Q: What does r²SCAN with HSE06 band edges give for an O vacancy defect in O$_{6}$RhSbSr$_{2}$ (P2$_{1}$/c) (Wyckoff site 4e at 0.25, 0.72, 0.46, growth conditions giving the lowest defect formation energy) (remark: further charges may be stable)?
A: The defect formation energy at the valence band maximum (q = 0) is 2.01 eV, the defect formation energy at the valence band maximum (q = -1) is 3.73 eV and the defect formation energy at the valence band maximum (q = -2) is 6.37 eV.